With RPBE on rescaled r2SCAN geometries, we obtain for N trapped at a vacancy of C in V2AlC (space group P63/mmc) (N next to 6 V, including the vacancy's formation, N taken from N2 gas, removed C referred to the pure element) (remark: not checked against measurements) a solution energy without ZPE correction of -0.70 eV and a ΔE_sol (with r2SCAN ZPE correction) of -0.66 eV.
With PBEsol on rescaled r2SCAN geometries, we obtain for interstitial F in Ti2CN (space group I41/amd) (most stable site, F takes a site of N and pushes that atom out, F next to 6 Ti and 2 C and 1 N, one N atom moved from its own site to a site of C, host C displaced off the lattice sites, F taken from HF with release of H2) (remark: not checked against measurements; the lowest interstitial has a host atom off its site, which may take a high barrier to reach; in the undisturbed crystal it would dissolve less, bind to vacancies much more strongly and perhaps move faster) a solution energy without ZPE correction of 3.67 eV and a ΔE_sol (with r2SCAN ZPE correction) of 3.62 eV.
With rev-vdW-DF2 on r2SCAN+rVV10 geometries, we obtain for one Kr atom in amorphous La2Si2O7 (at one cell's lowest site, centred 1.35 Å from the nearest atom of the undisturbed glass, closest contact Kr to O 3.02 Å) (remark: not checked against measurements; a learned potential made the glass; bonds of the glass change; counted from a lower form of the glass) an energy of solution from the gas phase (negative if energetically favourable) of 0.44 eV.
Calculations on one triplet O2 molecule in non-crystalline Al3O3N (lowest-energy solute site in one amorphous cell, centred 1.72 Å from the nearest atom of the solute-free host, minimum solute–host separation r(O–Al) = 1.98 Å) with r2SCAN on r2SCAN+rVV10 geometries (remark: not checked against measurements; a learned potential made the glass; bonds of the glass change; the search can miss sites where the gas takes an electron or reacts; the gas is partly an ion, which semilocal DFT favours; some of the gas's spin passes to the glass) yield an energy of solution from the gas phase (negative if energetically favourable) of 2.09 eV.
Calculations on Ga on Zr's site in Zr (space group P63/mmc) with optB86b-vdW on r2SCAN geometries (remark: not checked against measurements) yield a heat of solution of Ga from bulk gallium of -0.92 eV.
With optB86b-vdW on r2SCAN geometries, we obtain for interstitial V in ZrB2 (space group P6/mmm) (remark: not checked against measurements; may not be converged with the cell's size) a heat of solution of V from bulk vanadium of 9.91 eV.
With optB86b-vdW on r2SCAN geometries, we obtain for interstitial Sn in IrO2 (space group P42/mnm) (remark: not checked against measurements; it pushes an atom of Ir off its site) a heat of solution of Sn from bulk tin of 4.42 eV.
With r²SCAN, we obtain for C bound to the Ta vacancy in Ta2N (tantalum nitride) (space group P-31m) (5 Ta adjacent to C, host N shifted off the ideal sites, including the cost of creating the vacancy, C supplied by CH4 with H2 evolution, pure Ta as reference for the removed atom) (remark: not checked against measurements) a solution energy without ZPE correction of 3.28 eV and an E_sol (with ZPE) of 2.73 eV.
With optB86b-vdW on r2SCAN geometries, we obtain for the point defect Pd_Ru in intermetallic RuTi (space group Pm-3m) (element-rich limits at μ_i = μ_i(pure element) or where a vacancy formation energy reaches zero, other compounds neglected) (remark: not checked against measurements) a Pd impurity formation energy in the Ru-rich limit, referenced to bulk Pd of 0.76 eV and a Pd impurity formation energy in the Ti-rich limit, referenced to bulk Pd of -0.77 eV.
With PBEsol on r2SCAN geometries, we obtain for the point defect Ti_Os in intermetallic OsAl (space group Pm-3m) (element-rich limits at μ_i = μ_i(pure element) or where a vacancy formation energy reaches zero, other compounds neglected) (remark: not checked against measurements) a Ti impurity formation energy in the Os-rich limit, referenced to bulk Ti of -0.21 eV and a Ti impurity formation energy in the Al-rich limit, referenced to bulk Ti of -0.92 eV.
With RPBE on rescaled r2SCAN geometries, we obtain for F trapped at a vacancy of Mo in Mo2C (space group Pbcn) (F next to 3 Mo and 1 C, including the vacancy's formation, F taken from F2 gas, removed Mo referred to the pure element) (remark: not checked against measurements) a solution energy without ZPE correction of 1.18 eV and a ΔE_sol (with r2SCAN ZPE correction) of 1.21 eV.
Calculations on the point defect S_i in intermetallic Ni2Al3 (space group P-3m1) (most stable site, S replaces Ni and kicks it off its lattice site, S bonded to 7 Al, displaced Ni off-lattice, S referenced to S2 gas) with PBEsol on rescaled r2SCAN geometries (remark: not checked against measurements; the lowest interstitial has a host atom off its site, which may take a high barrier to reach; in the undisturbed crystal it would dissolve less, bind to vacancies more strongly and perhaps move faster) yield a solution energy without ZPE correction of 0.28 eV and a ΔE_sol (with r2SCAN ZPE correction) of 0.31 eV.